Ag₅F₄Cl (space group I4/m) / PET-MAD-S 1.6 (machine-learned potential) (remark: without LO-TO splitting) / highest Γ-point phonon frequency: 267 cm-1